Calculated properties

Formula & System & Functional & Remark & Result \\
\hline
gas-phase reaction PH2(OiPr) → PH2 + OiPr & - & ωB97M(2)//PBE0-D3(BJ) & not checked against measurements & bond dissociation enthalpy at 298 K 341.4 kJ/mol \\
gas-phase reaction Ni(MeCp)2 → Ni(MeCp) + MeCp & - & PBE0-D3(BJ) & not checked against measurements & bond dissociation enthalpy at 298 K 340.4 kJ/mol; reaction entropy at 298 K and 1 bar 193 J/(mol K) \\
gas-phase reaction V(NEt2)4 → V(NEt2)3 + NEt2 & - & ωB97M-V//PBE0-D3(BJ) & not checked against measurements & bond dissociation enthalpy at 298 K 268.5 kJ/mol; Gibbs energy of reaction at 298 K and 1 bar 205 kJ/mol; Gibbs energy of reaction at 500 K and 1 bar 160 kJ/mol; Gibbs energy of reaction at 700 K and 1 bar 116 kJ/mol \\
gas-phase reaction Rh(iPr-amd)(C2H4)2 → Rh(iPr-amd)(C2H4) + C2H4 & iPr-amd: N,N'-diisopropylacetamidinato & r2SCAN-D4//PBE0-D3(BJ) & not checked against measurements & bond dissociation enthalpy at 298 K 163.2 kJ/mol \\
gas-phase reaction SiH3Cl → SiH3 + Cl & - & PBE0-D3(BJ) & - & bond dissociation enthalpy at 298 K 444.8 kJ/mol; reaction entropy at 298 K and 1 bar 131 J/(mol K) \\
gas-phase reaction Ru(hfac)2(CO)2 → Ru(hfac)2(CO) + CO & hfac: hexafluoroacetylacetonato & ωB97M(2)//PBE0-D3(BJ) & this method missed its lab check & bond dissociation enthalpy at 298 K 180.4 kJ/mol \\
the gas-phase reaction Pt(EtCp)2 → Pt(EtCp) + EtCp & - & ωB97M(2)//PBE0-D3(BJ) & not checked against measurements & bond dissociation enthalpy at 298 K 368.4 kJ/mol \\
gas-phase reaction SeClBr → SeCl + Br & - & ωB97M(2)//PBE0-D3(BJ) & - & bond dissociation enthalpy at 298 K 198.9 kJ/mol \\
the gas-phase reaction Si(iPr)(NMe2)3 → Si(NMe2)3 + iPr & - & PBE0-D3(BJ) & - & bond dissociation enthalpy at 298 K 331.3 kJ/mol; reaction entropy at 298 K and 1 bar 228 J/(mol K) \\
gas-phase reaction Hf(OMe)3(OtBu) → Hf(OMe)3 + OtBu & - & CCSD(T)//PBE0-D3(BJ) & not checked against measurements & bond dissociation enthalpy at 298 K 509.2 kJ/mol \\
gas-phase reaction SeMe(OSiMe3) → SeMe + OSiMe3 & - & CCSD(T)//PBE0-D3(BJ) & not checked against measurements & bond dissociation enthalpy at 298 K 277.8 kJ/mol \\
the gas-phase reaction SnCl4(C2H4) → SnCl4 + C2H4 & - & CCSD(T)//PBE0-D3(BJ) & not checked against measurements; a ligand is only loosely held & bond dissociation enthalpy at 298 K 8.4 kJ/mol \\
gas-phase reaction Hf(tBu)(NMe2)3 → Hf(NMe2)3 + tBu & - & r2SCAN-D4//PBE0-D3(BJ) & not checked against measurements & bond dissociation enthalpy at 298 K 248.2 kJ/mol \\
gas-phase reaction Sn(NMe2)3(OiPr) → Sn(NMe2)2(OiPr) + NMe2 & - & ωB97M-V//PBE0-D3(BJ) & not checked against measurements & bond dissociation enthalpy at 298 K 241.4 kJ/mol; Gibbs energy of reaction at 298 K and 1 bar 182 kJ/mol; Gibbs energy of reaction at 500 K and 1 bar 141 kJ/mol; Gibbs energy of reaction at 700 K and 1 bar 100 kJ/mol \\
gas-phase reaction MgMeCl → MgCl + Me & - & ωB97M(2)//PBE0-D3(BJ) & not checked against measurements & bond dissociation enthalpy at 298 K 262.5 kJ/mol \\
gas-phase reaction In(NMe2)(OiPr)2 → In(NMe2)(OiPr) + OiPr & - & CCSD(T)//PBE0-D3(BJ) & not checked against measurements & bond dissociation enthalpy at 298 K 312.4 kJ/mol \\